Simulation summary

compound	space group	system	method	formation energy [eV/atom]
tetragonal ordered MgTe0.5Se0.5	P4/nmm, #129	2/2 superlattice	PBEsol	-1.0
Ti3VC2P2	P3m1	-	PET-OMAD-S (machine-learned potential)	-1.1
Ga3AlN3As	P3m1	-	optB86b-vdW	-0.4
rhombohedral Nb2AuC	R-3m, #166	-	SevenNet-0 (machine-learned potential)	-0.5
InAl2P2As	I-4m2	-	WC	-0.4
RbCdPBr3Cl3	P1	-	PET-OMAD-S (machine-learned potential)	-1.0
rhombohedral Pb3ZnS2Se2	R3m, #160	-	LDA	-0.5
tetragonal Rb2NaNbO4	I-42m, #121	-	HSE06	-2.2